DFT results

Calculations on the decomposition of surface-bound CH3CH2OH to surface-bound CH2CH2OH and H on Mo(110) with 10.7 coadsorbed O atoms per nm² (supercell area of 1.12 nm²) with rev-vdW-DF2 (remark: this method missed its lab check on clean surfaces' barriers; the layer rearranges into a lower form than its reference; the layer has a lower arrangement that the search missed; the layer rearranges into a higher form than its reference, and a lower one may exist) yield a reverse activation barrier from the separately adsorbed products of 0.97 eV.
With RPBE//rev-vdW-DF2, we obtain for the splitting of surface-bound SiH3CH3 into surface-bound SiH2CH3 and H on the Co/Si-terminated (100) face of CoSi already carrying 6.8 CH3 adsorbates per square nanometer (supercell area of 1.17 nm²) (remark: the layer rearranges into a higher form than its reference, and a lower one may exist) a reverse activation barrier from the separately adsorbed products of 0.43 eV and a difference in gas-referenced transition-state energy between the covered and clean surfaces (covered − clean) of 1.19 eV.